First-principles data

Calculations on HfInNTi (P-3m1) with r2SCAN meta-GGA yield an average DOS within approximately ±0.4 eV of the Fermi level of 0.421 states/eV per atom.